r²SCAN run on orthorhombic Co2Ge3Ho3 (Cmcm, no. 63) finished: Ho 5d partial density of states at the Fermi level per eV per Ho atom = 0.30, Co 3d partial density of states at the Fermi level per eV per Co atom = 0.52, Ge 4s partial density of states at the Fermi level per eV per Ge atom = 0.011, Ge 4p partial density of states at the Fermi level per eV per Ge atom = 0.16
r²SCAN run on orthorhombic Cu8O3P8Y6 (C222, no. 21) finished: Y 4d partial density of states at the Fermi level per eV per Y atom = 0.18, Cu 3d partial density of states at the Fermi level per eV per Cu atom = 0.085, P 3p partial density of states at the Fermi level per eV per P atom = 0.24, O 2p partial density of states at the Fermi level per eV per O atom = 0.019
r²SCAN+rVV10 run on cubic Er4Sb3 (I-43d, no. 220) finished: Er 5d partial density of states at the Fermi level per eV per Er atom = 1.29, Sb 5s partial density of states at the Fermi level per eV per Sb atom = 0.009, Sb 5p partial density of states at the Fermi level per eV per Sb atom = 0.14
r²SCAN run on Zr3Au4Zn4 (Immm) finished: Zr 4d partial density of states at the Fermi level per eV per Zr atom = 1.03, Au 5d partial density of states at the Fermi level per eV per Au atom = 0.074, Zn 3d partial density of states at the Fermi level per eV per Zn atom = 0.008
r²SCAN run on monoclinic Hf3P4Pd4 (Pm, no. 6) finished: Hf 5d partial density of states at the Fermi level per eV per Hf atom = 0.15, Pd 4d partial density of states at the Fermi level per eV per Pd atom = 0.058, P 3p partial density of states at the Fermi level per eV per P atom = 0.055
r²SCAN run on trigonal AlAu6Y2 (P-3m1, no. 164) finished: Y 4d partial density of states at the Fermi level per eV per Y atom = 0.67, Au 5d partial density of states at the Fermi level per eV per Au atom = 0.071, Al 3p partial density of states at the Fermi level per eV per Al atom = 0.37
r²SCAN run on Ba5InGa5 (P-6m2) finished: Ba 5d partial density of states at the Fermi level per eV per Ba atom = 0.44, In 5s partial density of states at the Fermi level per eV per In atom = 0.018, In 5p partial density of states at the Fermi level per eV per In atom = 1.22, Ga 4s partial density of states at the Fermi level per eV per Ga atom = 0.022, Ga 4p partial density of states at the Fermi level per eV per Ga atom = 0.33
r²SCAN run on monoclinic AuGa4In (C2/m, no. 12) finished: Au 5d partial density of states at the Fermi level per eV per Au atom = 0.096, In 5s partial density of states at the Fermi level per eV per In atom = 0.17, In 5p partial density of states at the Fermi level per eV per In atom = 0.27, Ga 4s partial density of states at the Fermi level per eV per Ga atom = 0.098, Ga 4p partial density of states at the Fermi level per eV per Ga atom = 0.31
r²SCAN run on LaPd2Sn2 (I4/mmm) finished: La 5d partial density of states at the Fermi level per eV per La atom = 0.87, La 4f partial density of states at the Fermi level per eV per La atom = 0.086, Pd 4d partial density of states at the Fermi level per eV per Pd atom = 0.27, Sn 5s partial density of states at the Fermi level per eV per Sn atom = 0.052, Sn 5p partial density of states at the Fermi level per eV per Sn atom = 0.39
r²SCAN run on Cu2BeGeSe4 (I-42m) finished: Cu 3d partial density of states at the Fermi level per eV per Cu atom = 0.022, Ge 4s partial density of states at the Fermi level per eV per Ge atom = 0.009, Ge 4p partial density of states at the Fermi level per eV per Ge atom = 0.001, Se 4p partial density of states at the Fermi level per eV per Se atom = 0.018
r²SCAN run on tetragonal AlBi2Ti4 (I4/mcm, no. 140) finished: Ti 3d partial density of states at the Fermi level per eV per Ti atom = 0.74, Al 3p partial density of states at the Fermi level per eV per Al atom = 0.071, Bi 6s partial density of states at the Fermi level per eV per Bi atom = 0.011, Bi 6p partial density of states at the Fermi level per eV per Bi atom = 0.15
r²SCAN run on monoclinic Ce2CrNa3S6 (C2/m, no. 12) finished: Ce 5d partial density of states at the Fermi level per eV per Ce atom = 0.040, Ce 4f partial density of states at the Fermi level per eV per Ce atom = 1.56, Cr 3d partial density of states at the Fermi level per eV per Cr atom = 0.58, S 3p partial density of states at the Fermi level per eV per S atom = 0.053
r²SCAN run on trigonal Cu2Mg3Pd (P-3m1, no. 164) finished: Pd 4d partial density of states at the Fermi level per eV per Pd atom = 0.15, Cu 3d partial density of states at the Fermi level per eV per Cu atom = 0.062
r²SCAN run on tetragonal BiIrZn (I4/mmm, no. 139) finished: Ir 5d partial density of states at the Fermi level per eV per Ir atom = 0.52, Zn 3d partial density of states at the Fermi level per eV per Zn atom = 0.013, Bi 6s partial density of states at the Fermi level per eV per Bi atom = 0.069, Bi 6p partial density of states at the Fermi level per eV per Bi atom = 0.33
r²SCAN run on tetragonal GaGePd2Sr (P4/nmm, no. 129) finished: Sr 4d partial density of states at the Fermi level per eV per Sr atom = 0.50, Pd 4d partial density of states at the Fermi level per eV per Pd atom = 0.30, Ga 4s partial density of states at the Fermi level per eV per Ga atom = 0.050, Ga 4p partial density of states at the Fermi level per eV per Ga atom = 0.70, Ge 4s partial density of states at the Fermi level per eV per Ge atom = 0.056, Ge 4p partial density of states at the Fermi level per eV per Ge atom = 0.61
r²SCAN run on cubic Al2CLa6O (Fm-3m, no. 225) finished: La 5d partial density of states at the Fermi level per eV per La atom = 0.60, La 4f partial density of states at the Fermi level per eV per La atom = 0.058, Al 3p partial density of states at the Fermi level per eV per Al atom = 0.28, C 2p partial density of states at the Fermi level per eV per C atom = 0.045, O 2p partial density of states at the Fermi level per eV per O atom = 0.025